When YWN3 in No. 161 is calculated with DD-r²SCANH, the calculated minimum vertical band gap is 2.505 eV.